Simulation summary

r2SCAN predicts that Ba2Ir3NiSn4 (#115) has an energy width ΔE of the hyperbolic window of 0.00 eV and a ⟨ε_2^inter⟩ (800–2500 nm) of 35.